Computed values

Compound, Space group, experiment, Theory, Remark, Result
BaAgMgF7, P21/c, -, DFT-HSE06, -, calculated minimum direct band gap 2.90 eV
C15H16N2, P-1, -, DFT-HSE06, -, calculated minimum direct band gap 3.92 eV; calculated E_g (with SOC) 3.72 eV
chalcopyrite BeSnP2, -, -, GW (G0W0 from r²SCAN), -, calculated minimum direct band gap 1.91 eV; spectral weight of the quasiparticle peak at the VBM 0.77; spectral weight of the quasiparticle peak at the CBM 0.79; calculated E_g (with SOC) 1.79 eV; calculated minimum vertical band gap in the presence of SOC 1.88 eV
LaTiSi2O7, "C2, monoclinic", -, DFT-HSE06, -, calculated minimum direct band gap 3.31 eV
Li3ErSb2, "P-3m1, trigonal", -, DFT-HSE06, 4f levels left out, calculated minimum direct band gap 1.40 eV
C12H17Cl3N2Pd, "P-1, triclinic", -, DFT-HSE06, -, calculated minimum direct band gap 3.96 eV; calculated E_g (with SOC) 3.87 eV
TlHgCoCl5, "C2/c, monoclinic", -, DFT-HSE06, -, calculated minimum direct band gap 3.04 eV; calculated E_g (with SOC) 3.03 eV
CsCoRuF6, "P-1, triclinic", -, DFT-HSE06, -, calculated minimum direct band gap 2.50 eV
potassium fluoride (KF), "Fm-3m, cubic", band gap 10.7 eV (rocksalt), DFT-r2SCAN, -, calculated minimum direct band gap 6.91 eV
Fr2In4O7, "P-31m, trigonal", -, DFT-HSE06, -, calculated minimum direct band gap 2.76 eV; calculated E_g (with SOC) 2.63 eV; calculated minimum vertical band gap in the presence of SOC 2.63 eV
Tl3Mn2USe6, "C2/m, monoclinic", -, DFT-HSE06, -, calculated minimum direct band gap 1.27 eV
SrVN2, "P21/c, monoclinic", -, DFT-HSE06, -, calculated minimum direct band gap 1.48 eV; calculated E_g (with SOC) 1.46 eV
C14H17NO3, "P-1, triclinic", -, DFT-HSE06, -, calculated minimum direct band gap 3.41 eV; calculated E_g (with SOC) 3.27 eV
LaRhTe, "F-43m, cubic", -, r²SCAN+rVV10, -, calculated minimum direct band gap 1.16 eV; calculated E_g (with SOC) 0.84 eV
scandium sesquitelluride (Sc2Te3), "C2/m, monoclinic", -, DFT-HSE06, -, calculated minimum direct band gap 1.54 eV; calculated E_g (with SOC) 0.22 eV; calculated minimum vertical band gap in the presence of SOC 1.22 eV
KNa2Ni2O4, "P21/c, monoclinic", -, DFT-HSE06, -, calculated minimum direct band gap 2.26 eV
K2Fe(TeO4)2·2H2O, P-1, -, DFT-HSE06, -, calculated minimum direct band gap 1.68 eV; calculated E_g (with SOC) 1.67 eV
Tl3Mg2CdF9, "P-3m1, trigonal", -, DFT-HSE06, -, calculated minimum direct band gap 5.10 eV; calculated E_g (with SOC) 4.89 eV; calculated minimum vertical band gap in the presence of SOC 4.94 eV
Rb2Sc2Sb2O, "I4/mmm, tetragonal", -, DFT-HSE06, -, calculated minimum direct band gap 0.51 eV; calculated E_g (with SOC) 0.30 eV; calculated minimum vertical band gap in the presence of SOC 0.30 eV
GdBi3O4Br4, "P4mm, tetragonal", -, DFT-HSE06, -, calculated minimum direct band gap 3.34 eV; calculated E_g (with SOC) 2.53 eV
K2CoO3, "Cmcm, orthorhombic", -, r²SCAN+U, -, calculated minimum direct band gap 1.00 eV
Na2FeF6, "I4/mmm, tetragonal", -, DFT-HSE06, -, calculated minimum direct band gap 1.81 eV
KYHg2F8, "Pmmm, orthorhombic", -, DFT-HSE06, -, calculated minimum direct band gap 4.17 eV; calculated E_g (with SOC) 4.01 eV; calculated minimum vertical band gap in the presence of SOC 4.04 eV
Sb5O6(PO4), P212121, -, DFT-HSE06, -, calculated minimum direct band gap 4.33 eV; calculated E_g (with SOC) 4.26 eV; calculated minimum vertical band gap in the presence of SOC 4.26 eV
LiScI4, "C2/m, monoclinic", -, DFT-HSE06, -, calculated minimum direct band gap 2.56 eV; calculated E_g (with SOC) 2.20 eV; calculated minimum vertical band gap in the presence of SOC 2.20 eV
NpBr6Cl, "C2/m, monoclinic", -, DFT-HSE06, -, calculated minimum direct band gap 1.68 eV
Cs4HgAs2, "R-3m, rhombohedral", -, r²SCAN+rVV10, -, calculated minimum direct band gap 1.20 eV; calculated E_g (with SOC) 0.89 eV
Cs2RbUBr8, P2/m, -, DFT-HSE06, -, calculated minimum direct band gap 1.24 eV
Cs6H4S, Cmcm, -, DFT-HSE06, -, calculated minimum direct band gap 3.35 eV; calculated E_g (with SOC) 3.35 eV
MnTcBr6, "P-31m, trigonal", -, r²SCAN+U+rVV10, -, calculated minimum direct band gap 1.46 eV
RbKRuBr6, C2, -, DFT-HSE06, -, calculated minimum direct band gap 1.83 eV
Tl3BrCl2, "Immm, orthorhombic", -, DFT-HSE06, -, calculated minimum direct band gap 2.87 eV; calculated E_g (with SOC) 2.65 eV; calculated minimum vertical band gap in the presence of SOC 2.65 eV